First-principles data

Task: estimate the GFN1-xTB (tight binding) result for orthorhombic Si2CN4 [Aea2, no. 41] (under biaxial strain of -1.2% in the (001) plane).
Answer: strain-induced change in total energy 4.147 meV/atom and average in-plane stress (tensile positive) -3.866 GPa